With HSE06 on r2SCAN geometries, we obtain for an O atom (bonded to 1 In and 3 Zn; 2.65 Å from the defect) at an O vacancy holding one H (charge +1; as H on metal; the missing O was bonded to 1 In and 3 Zn; nearest metals Zn at 1.7 Å, Zn at 2.0 Å, Zn at 2.3 Å, In at 2.8 Å and In at 3.1 Å) in amorphous In-Zn oxide (In:Zn = 1:2) (remark: such values missed their lab check; a learned potential made the glass; includes a lasting rearrangement of the glass) a C_Q(¹⁷O) of 3.57 MHz.

Calculations on a selenium-on-zinc antisite in ZnSe (zinc(II) selenide) (total magnetic moment 0 μB for q = +2 and 1 μB for q = +1) with HISS (remark: a lower electronic state was found; such values missed their lab check) yield a vertical emission energy for radiative electron capture at charge state +2 of 1.57 eV and a vertical hole photoionization energy of the defect in charge state +2 of 1.29 eV.

With RPBE, we obtain for diffusion of the pair of substitutional Mn and a vacancy on Ru sites along the Σ3 (111)[1-10] symmetric tilt grain boundary in CsCl-type RuAl (remark: not checked against measurements) a migration energy along [1-10] of 2.33 eV, a migration energy along [11-2] of 2.33 eV, a minimum migration barrier over directions, relative to the bulk value of 0.17 eV and a migration barrier in the easiest direction minus the bulk's, plus the segregation energy of -0.56 eV.

With HISS + transition-state theory with r2SCAN prefactors, we obtain for Cl on O's site in amorphous In-Zn oxide (In:Zn = 1:1) (mean over sites) (remark: a learned potential made the glass; not checked against measurements; a lower hop is often missed; one hop doesn't show how mobile it is) a log10 Γ for the lowest-barrier hop of Cl to another site, Γ in s⁻¹, q = +1, 100 °C of -16.7, a log10 Γ for the lowest-barrier hop of Cl to another site, Γ in s⁻¹, q = +1, 250 °C of -8.1 and a log10 Γ for the lowest-barrier hop of Cl to another site, Γ in s⁻¹, q = +1, 400 °C of -3.4.

With optB88-vdW//rev-vdW-DF2, we obtain for the reaction Al(N(CH3)2)Cl* → Al(N(CH3)2)* + Cl* on Al/Cu-terminated η2-CuAl(001) (axes b < c < a) (remark: this method puts whole depositions too far uphill) a reaction energy with each species adsorbed separately of 0.22 eV.

With optB86b-vdW on r2SCAN geometries, we obtain for Ag dissolved in cubic ZrC (zirconium monocarbide) (space group Fm-3m, no. 225) (chemical-potential range limited by precipitation of the pure elements or by vacancies forming spontaneously, without other compounds as competing phases) (remark: the same calculation in r2SCAN missed its lab check) an equilibrium activation energy for diffusion by the C vacancy mechanism, relative to its most stable site (Zr-rich limit) of 3.23 eV and an equilibrium Ea for C-vacancy-assisted diffusion from the ground-state site, C-rich of 4.42 eV.

With HSE06 (partly with r2SCAN force constants) + T-matrix, we obtain for an interstitial manganese atom in 3C-silicon carbide (q = +2, 5 unpaired spins) (remark: not checked against measurements; the defect's scattering is probably a little low; a charged defect's resonance can depend on the cell's size; leaves out scattering by the defect's spin or reorientation) a lowest resonant phonon-scattering frequency, sharp or broad, from the scattering phase shifts of 6.8 THz.

With HSE06, we obtain for Si on C's site near the interface of SiO2 on 4H-SiC(1-100) (5.6 Å into the 4H-SiC from interface 1, at a site bonded to 4 Si) (remark: one site in one model) an integrated spin density in charge state +2 of 2 μ_B, a shortest bond distance from the Si atom, to a neighboring Si, charge state +2 of 2.170 Å, an atomic charge of Si in the intrinsic atomic orbital basis, charge state +2 of 0.02 e and a largest Hirshfeld atomic magnetic moment, on Si, in charge state +2 of 0.44 μ_B.

With HSE06 ΔSCF on r2SCAN+rVV10 geometries, we obtain for a surface O atom (bonded to 2 H and Zn; donating an H bond to F, donating an H bond to O; 0.6 Å above the adsorbate-free surface's top heavy atom) beside reacted ClF3 (split into ClF2 (on O and Zn) and F (on Zn)) on hydroxylated wurtzite ZnO(0001) with a bridging OH density of 5.6 × 10¹⁴ cm⁻² (coverage 0.92 × 10¹⁴ cm⁻²) (remark: its lab check passed, but had no case like this; the slab has an unscreened polarization field; the slab's own field lowers the top's lines by roughly 0.2 eV against the substrate's; other products may be lower) an O 1s core ionization energy (relative to the vacuum level of the surface with no adsorbate, calibrated using one experimental peak) of 536.31 eV and a binding energy offset of the oxygen 1s photoemission peak from the substrate's own peak of 3.20 eV.

With r2SCAN-D4/SMD//B3LYP-D4, we obtain for the aqueous cleavage of the Ge-O bond of Ge(GeH3)3-OGeH3 (a cluster model of germanium's native oxide) by acid hydrolysis with H3O⁺ (microsolvated by 3 extra waters, 1 mol/L etchant, associative route) (remark: this method missed its lab check; no saddle was found, so a constrained structure stands in for it) a Gibbs free energy of the first transition state (Ge-O bond formation) relative to the separated reactants at 25 °C of 43.1 kJ/mol.

Calculations on the band of the N-H stretch of hydrogen-bonded NH bonded to three Al (one mode per cell) at the reacting site before the step N-H* + N-Hf(NH2)3* → (N)2Hf(NH2)2* + NH3 (earlier: HfCl4 binds at N-H and loses Cl as HCl, then NH3 replaces the grafted group's Cl with NH2, releasing HCl (three times)) on (10-10) face of AlN whose topmost Al atoms each carry one NH₂ and whose topmost N atoms each carry one H (supercell cross-section 0.9 nm²) with r2SCAN+rVV10 yield a band position (harmonic approximation) of 3183 cm-1 and a harmonic wavenumber after deuteration (H → D) of 2326 cm-1.

With harmonic transition-state theory on rev-vdW-DF2, we obtain for the elementary step Mo(PF₃)* → Mo* + PF₃* on the Si-terminated Mo₅Si₃(110) slab (remark: this method missed its lab check on barriers; a ligand is bound by another atom than usual) a log10 of the forward rate coefficient in s⁻¹ at 200 °C of 0.0, a log10 of the forward rate coefficient in s⁻¹ at 300 °C of 2.3 and a log10 of the forward rate coefficient in s⁻¹ at 400 °C of 3.8.

Calculations on the reaction Si-N + HCl → Si-Cl + H-N of one molecule with one Si-N bond in vitreous Si₂N₂O (lowest value found among bonds of this type) with PBE0-D3(BJ) on r2SCAN+rVV10 geometries (remark: the same calculation in r2SCAN+rVV10 missed its lab check on reaction energies; a learned potential made the glass) yield a reaction energy ΔE referenced to the isolated molecule and the bare glass, negative if favorable of -1.46 eV.

With HSE06, we obtain for a complex of a substitutional niobium impurity at the hafnium site and an oxygen self-interstitial in baddeleyite-type hafnium dioxide (lowest-energy configuration for each charge state) (remark: the supercell may bias an open shell's anisotropy; not checked against measurements) a (-1/-2) charge transition level above the VBM at -1.5% hydrostatic volume change of 4.310 eV, a (-1/-2) charge transition level above the VBM at +1.5% hydrostatic volume change of 4.188 eV, a (-1/-2) charge transition level above the VBM at -2% biaxial strain in the (001) plane of 4.397 eV, a (-1/-2) charge transition level above the VBM at +2% biaxial strain in the (001) plane of 4.140 eV, a CTL (-1/-2) referenced to the valence band edge at -1% strain, uniaxial loading along [100] of 4.288 eV and a CTL (-1/-2) referenced to the valence band edge at +1% strain, uniaxial loading along [100] of 4.191 eV.

Calculations on (001)-oriented polar orthorhombic ZrO₂ (space group Pca2_1) between short-circuited (110)-oriented tungsten electrodes (8 cation planes thick, bcc W strained to fit the film, abrupt single-domain model, polarization counted from cubic fluorite, with 1/2 F added for each outermost cation at its top interface, polarized toward the top interface, planes counted from the interface that the polarization points away from) with r2SCAN+rVV10 (remark: not checked against measurements) yield a local density of states at the Fermi energy in cation plane 7 of 0.0069 per eV per cation and a local density of states at the Fermi energy in cation plane 8 of 0.16 per eV per cation.

Calculations on Al,Ta-codoped polar orthorhombic HfO₂ (Pca2₁) with 6.25% Al and 6.25% Ta on the cation sites (0% biaxial strain relative to the polar phase's (001) plane, lowest-energy orientation for this phase, one Hf₂₈Al₂Ta₂O₆₄ SQS cell) with HSE06 on r2SCAN+rVV10 geometries (remark: not checked against measurements) yield a highest occupied level relative to that of the polar Pca2_1 film, aligned at the anions of 0.00 eV and a lowest unoccupied level relative to that of the polar Pca21 film, aligned at the anions of 0.00 eV.

Calculations on orthorhombic HfSi₂ (hafnium disilicide) (space group Cmcm, no. 63) (C49 (axes c < a < b), relaxed uniaxial tension in the [010] direction) with RPBE (remark: not checked against measurements) yield an engineering tensile strain at peak stress of 20 %.

With r2SCAN, we obtain for an O atom (bonded to 2 Ga and 1 Zn; 2.90 Å from the defect) at an O vacancy holding two H (charge +2; as one H on metal and a hydroxyl; the missing O was bonded to 2 Ga and 1 Zn; nearest metals Ga at 1.7 Å, Zn at 2.0 Å, Ga at 2.5 Å, Zn at 2.9 Å and Ga at 3.1 Å) in a-GaZnO (Ga:Zn = 2:1) (remark: such values missed their lab check; a learned potential made the glass; includes a lasting rearrangement of the glass) a C_Q(¹⁷O) of 5.91 MHz and a quadrupolar asymmetry of 0.10.

With r2SCAN, we obtain for Mo dissolved in trigonal V₂N (divanadium nitride) (space group P-31m, no. 162) (chemical-potential range limited by precipitation of the pure elements or by vacancies forming spontaneously, without other compounds as competing phases) (remark: not checked against measurements) an activation energy for interstitial diffusion at equilibrium under V-rich conditions, referenced to the most stable site of 6.43 eV and an activation energy for interstitial diffusion at equilibrium under N-rich conditions, referenced to the most stable site of 8.07 eV.

Calculations on antipolar orthorhombic (Pbca) ZrO2 with Ba on 6.25% of the cation sites and compensating vacancies on 3.12% of the O sites (clamped to the polar phase's (001) plane at 0% biaxial strain, in its own lowest orientation, one quasi-random Zr30Ba2O62 cell) with r2SCAN+rVV10 (remark: not checked against measurements) yield a pseudocubic lattice parameter, shortest axis of 5.056 Å, an intermediate pseudocubic lattice parameter of 5.141 Å and a pseudocubic long-axis length of 5.315 Å.

Calculations on the gas-phase protolysis SiBr3OCH3 + CH3OH → SiBr2(OCH3)2 + HBr with CCSD(T)//ωB97X-D3(BJ) (remark: the same calculation in ωB97M-V missed its lab check on activation energies; its basis overbinds saddles with such heavy atoms, so the barrier is probably too low) yield a ΔH‡(298 K) relative to separated reactants on the singlet surface of 51.2 kJ/mol.

With r2SCAN+rVV10, we obtain for the band of the scissor of SH2 bonded to Zn (3 modes per cell) at the reacting site before the step S-H* + SiMe3(NMe2) → S-SiMe3* + HNMe2 on zinc-blende ZnS(110) with 1 ML of H₂S (one per surface Zn), one-third dissociated into SH and H (supercell cross-section 1.2 nm²) a lowest harmonic normal-mode frequency within the band of 1158 cm-1 and an upper end of the band's harmonic frequency range of 1176 cm-1.

Calculations on a Si dangling bond (backed by two Si and one Ge, a model of the Pb1 centre) near the interface of SiO₂ on biaxially strained Si₀.₇₅Ge₀.₂₅(001) (in-plane lattice constant of Si) (1.0 Å into the Si0.75Ge0.25 from interface 1, total charge 0, reaction: Si-H + NH3 → Si-NH2 + H2) with RPBE (remark: one path at one site in one model; the bonds that change differ from those named; an end point may not be fully relaxed; not checked against measurements) yield an initial-state energy relative to the isolated neutral passivated site and gas-phase NH₃ of 0.41 eV, an ETS − [E(neutral passivated site) + E(NH₃, gas)] of 2.35 eV and an energy of the final configuration relative to an isolated uncharged passivated centre and one NH₃ molecule in vacuum of 0.67 eV.

With finite-field PBEsol, we obtain for those unreacted N-H bonds that were held in place (16 per cell) around the step N-HfCl3* + NH3 → N-HfCl2(NH2)* + HCl (earlier: HfCl4 binds at N-H and loses Cl as HCl) on β-Si₃N₄(0001) with NH₂ and NH coverages of 6.0 and 6.0 nm⁻² (supercell cross-section 1.5 nm²) (remark: not checked against measurements; each bond is taken as a local mode) a total IR intensity of their stretching modes before the reaction step (electric field normal to the surface) of 112 km/mol.

With r2SCAN, we obtain for a complex of a substitutional aluminum impurity at the yttrium site and a substitutional nitrogen impurity at the oxygen site in cubic yttrium(III) oxide (charge +4, C1 symmetry, local vibrational mode: the highest of 6) (remark: its lab check passed, but had no case like this) a harmonic wavenumber ν̃ of 1189 cm-1, a harmonic vibrational frequency with the defect's ¹⁴N replaced by ¹⁵N of 1165 cm-1 and a harmonic vibrational frequency with ¹⁸O substituted for ¹⁶O at an O site 1.33 Å from the defect N atom of 1171 cm-1.

Calculations on the gas-phase ligand-exchange reaction PtF₆ + SiH₂Cl₂ → PtClF₅ + SiH₂ClF with ωB97M-V//ωB97X-D3(BJ) (remark: not checked against measurements; a lower saddle may exist; strong spin-orbit coupling is left out) yield a ΔHTS (T = 298 K, triplet, step 2/2, rel. to separated reactants) of -72.5 kJ/mol.

With HSE06, we obtain for N substituting for O near the a-Al₂O₃/a-InGa₃Zn₂O₈ interface (mixed Al/Ga coordination (2 Al, 1 Ga), 1.2 Å inside a-Al₂O₃ from interface 1) (remark: one site in one model; includes a wider rearrangement of the stack; not converged with the cell's size; an unsure charge correction; this method missed its lab check) a U_eff = E(q+1) + E(q−1) − 2E(q) at q = +4 of 0.74 eV and a U_eff = E(q+1) + E(q−1) − 2E(q) at q = +3 of -0.72 eV.

With r2SCAN on HSE06 geometries, we obtain for Hf on Al's site in theta-Al2O3 (space group C2/m) (charge 0, spin 1/2, on the Al site with 6 O at a mean 1.93 Å, about Cs symmetry, nucleus: O with 3 Al at 1.75 to 1.88 Å, 3.43 Å from the atom with the most spin) an electric quadrupole interaction constant eQV_zz/h of O-17 of 2.80 MHz and a net unpaired spin inside the atomic Voronoi polyhedron of 0.039 electrons.

Calculations on Ti(C₂H₃O₂)₂(OH)₃⁻ (aq) (distorted octahedral, singlet, ligand bound by 3 carboxyl O; ligand, in any protonation state: acetate) with ωB97M-V/SMD//B3LYP-D4 with no outer waters yield an IAO net charge q(Ti) of 1.48 e, a mean intrinsic atomic orbital charge per acetate ligand of -0.62 e, a mean IAO charge of the hydroxo ligands of -0.41 e and an IAO charge on the most positive H of 0.406 e.

Calculations on an O atom (bonded to 3 In and 1 Ga; 3.71 Å from the defect) at an O vacancy holding one H (charge -1; as H on metal; the missing O was bonded to 2 In and 1 Ga; nearest metals In at 1.6 Å, Ga at 1.8 Å, In at 2.2 Å, In at 3.5 Å and In at 3.5 Å) in a-InGaO (In:Ga = 2:1) with LAK on r2SCAN geometries (remark: such values missed their lab check; a learned potential made the glass; it may ionize in a larger cell; metals trap two of the electrons, and in HSE06 such forms are almost never as stable as charge +1) yield a C_Q(¹⁷O) of 1.80 MHz.

Calculations on the dissociation of adsorbed MoOCl₄ into adsorbed MoOCl₃ and Cl on the I-covered, Si-terminated Mo₃Si(110) surface (5.2 I nm⁻²) (cell cross-section 1.35 nm^2) with optB88-vdW//rev-vdW-DF2 (remark: the same calculation in rev-vdW-DF2 missed its lab check on clean surfaces' barriers; only an estimate, as no saddle converged) yield an activation energy (Ea) relative to the adsorbed reactant state of 0.52 eV.

With r2SCAN ΔSCF on r2SCAN+rVV10 geometries, we obtain for a Zn atom (bonded to 3 Rh of the surface) of the adsorbed product of the step ZnEt* → Zn* + Et* (earlier: ZnEt2 dissociates at its bond to Et) on clean Rh(111) (coverage 1.01 × 10¹⁴ cm⁻²) (remark: not checked against measurements; the product may have lower forms) a work-function-corrected Zn 2p3/2 core-level shift relative to Zn bonded to 2 C in gaseous ZnEt2 (adsorbate-free surface Φ added) of -2.29 eV, an initial-state part of the Zn 2p3/2 shift (relative to Zn bonded to 2 C in gaseous ZnEt2, after adding the adsorbate-free surface's work function) of 0.85 eV and a final-state (screening) part of the Zn 2p3/2 shift (relative to Zn bonded to 2 C in gaseous ZnEt2, after adding the adsorbate-free surface's work function) of -3.14 eV.